Simulation summary

We ran r2SCAN meta-GGA on the (001) surface of HfTa2Si6 (C222) (13.3 Å film) and found that its vacuum work function is 4.16 eV.
We ran DFT (PBEsol) on a Ni₂GeSi(0 0 1) slab (P2₁) (9.2 Å thick layer) and found that its vacuum work function is 4.61 eV.
When Cs substituting for K in K2WCl6 (Fm-3m) (1 in 8) is calculated with PET-MAD-S 1.6 (machine-learned potential), the substitution energy is -0.26 eV.
When Ga₂Al₃As₅ (Cm) is calculated with r2SCAN meta-GGA, the a-axis lattice constant is 6.950 angstrom, the unit cell dimension b is 4.013 angstrom and the c-axis lattice parameter is 16.52 angstrom.
We ran DFT-LDA on neutral antisite germanium on the silicon sublattice (next to 3 Ge and 1 Si) in SiGe (Cm) (supercell size: 36 atoms, chemical potential limit: Ge-rich) (remark: doubtful: it includes the strain energy of another functional's geometry) and found that its defect formation enthalpy ΔH_f is -0.02 eV.
We ran r2SCAN+rVV10 on a CsBiF₆(11-20) slab (R-3) (4.1 Å thick layer) and found that its IP is 9.87 eV.
We ran DFT-LDA on WAsBr (Pm) (remark: doubtful: it includes the strain energy of another functional's geometry) and found that its ΔH_f is -0.10 eV per atom.
We ran r2SCAN meta-GGA on an anti-ThCr2Si2-type La₂BiO₂(1 0 0) slab (8.2 Å thick layer) and found that its computed energy band gap is 0.00 eV.
We ran r2SCAN meta-GGA on GeCSi₄ (P-1) and found that its electron band mass is 0.27 m₀.
When Mg₄InSb (R-3m) is calculated with MACE-MPA-0 (machine-learned potential), the cell volume per atom is 26.4 Å3/atom.
We ran DFT (PBE) on a TaW₂(0 0 1) slab (Fmmm) (6.8 Å thick layer) and found that its mean density of states in a window of roughly ±0.2 eV centred on E_F is 0.921 states/eV per atom.
We ran DFT (PBE) on the (100) surface of FeB-type HfSi (Pnma) (3.5 Å film) and found that its vacuum work function is 3.19 eV.
We ran r2SCAN+D3(BJ) on the (110) surface of LiAg2Cd (Fm-3m) (9.4 Å film) (remark: doubtful) and found that its mean density of states in a window of roughly ±0.2 eV centred on E_F is 0.388 states/eV per atom.
When a sheet of HfNCl (Pmmn) (2 layers) is calculated with PBE+D3(BJ), the electron band mass is 0.36 m₀.
When a neutral Ti-on-Zr antisite in Pb2ZrTiO6 (Imm2) (40-atom cell) is calculated with DFT (PBE), the average outward displacement of the defect's nearest neighbors is -0.086 angstrom and the maximum host-atom displacement Δr_max is 0.139 angstrom.
We ran DFT (PBEsol) on a (010) film of Cd₂SnO₄ (~10 Å thick) and found that its IP is 5.98 eV.